Simulation summary

When Ca2GeP2 (Cmc21) is calculated with r²SCAN, the lattice parameter a is 3.815 Å, the b is 19.00 Å, the lattice parameter c is 6.204 Å, the density is 3.171 g cm⁻³, the mean nearest-neighbor separation is 2.593 Å and the mean Ge–neighbor distance (3 nearest neighbors) is 2.418 Å.